Calculations on the gas-phase dissociation SiF4(PMe3) → SiF3(PMe3) + F with ωB97M-V//ωB97X-D3(BJ) (remark: not checked against measurements) yield a bond strength (BDE, 0 K) of 6.60 eV. Calculations on the reaction Ru(dmbd)(CO)2* + H2 → Ru(dmbd)(CO)(H2)* + CO on β-Si3N4(0001) with 6.0 OH and 6.0 NH per nm², carrying the product of Ru(dmbd)(CO)3 → Ru(dmbd)(CO)2* + CO (A = 1.50 nm² per cell) with ωB97M-V//r²SCAN+rVV10 (remark: not checked against measurements; the reference surface relaxed to a lower form; the slab has a lower form) yield a transition-state level, with the zero of energy at the separated reactants of 1.36 eV, a maximum barrier from a local minimum on the reaction path of 1.63 eV, a ΔEr for forming the adsorbed products from the non-interacting reactants of 0.94 eV, an E(separated products) − E(separated reactants) of 1.06 eV and a desorption energy of the gaseous by-product of 0.13 eV. With r²SCAN-D4//ωB97X-D3(BJ), we obtain for the NCl + H channel of gas-phase NHCl dissociation (remark: not checked against measurements) a bond strength (BDE, 0 K) of 3.18 eV. Calculations on MoO2Br2 adsorbed on a full inhibitor layer of bis(dimethylamino)dimethylsilane (bound by SiMe2(NMe2)2 + H* → SiC4H12N* + C2H7N; 1.8 per nm²) on a-Al2O3 slab with 7.2 surface OH per nm² (A = 1.11 nm² per cell) with r²SCAN+rVV10 (remark: not checked against measurements; includes a rearrangement of the surface; one patch of a glass that a learned potential made; the slab has a lower form) yield a ΔE_ads for the molecularly adsorbed state (negative = stable) of -1.31 eV. With r²SCAN, we obtain for an O atom (bonded to 1 In, 2 Ga and 1 Zn; 3.38 Å from the defect) at an O vacancy holding one H (charge -1; as H on metal; the missing O was bonded to 2 Ga and 1 Zn; nearest metals In at 2.0 Å, In at 2.1 Å, In at 2.4 Å, Ga at 2.8 Å and Ga at 3.5 Å) in amorphous form of InGaZnO4 (remark: such values missed their lab check; a learned potential made the glass; it may ionize in a larger cell; metals trap two of the electrons, and in HSE06 such forms are almost never as stable as charge +1) a ¹⁷O QCC (C_Q) of -2.12 MHz and an asymmetry ηQ of the quadrupole coupling tensor of 0.79. With r²SCAN on r²SCAN+rVV10 geometries, we obtain for an O atom (bonded to C, and to Mo of the surface) of intact adsorbed tricarbonyl(2,3-dimethylbutadiene)ruthenium on bare Mo(110) (coverage 0.89 per nm²) (remark: at best metastable, as a reacted form is lower) a ground-state partial charge on O from Bader analysis of -1.17 e, a net Bader charge of the core-ionized oxygen atom, core-hole charge included of -0.78 e and a Bader electrons gained by the adsorbate upon core-hole creation (overestimates the charge transfer) of 0.85. Calculations on the reaction CoF2(NH2)(g) + e⁻ → CoF(NH2)⁺(g) + F(g) + 2e⁻ with ωB97M-V//ωB97X-D3(BJ) (remark: not checked against measurements; a ground state's spin is unsure) yield a minimum energy thermochemically required for the reaction at 0 K of 12.59 eV. Calculations on an O atom (bonded to 1 In and 2 Ga at 1.81 to 2.08 Å) in amorphous In-Ga-Zn oxide (In:Ga:Zn = 2:1:2) (defect-free, quenched sample 3) with HSE06 on r²SCAN geometries (remark: such values missed their lab check; a learned potential made the glass) yield a ¹⁷O QCC (C_Q) of 5.44 MHz.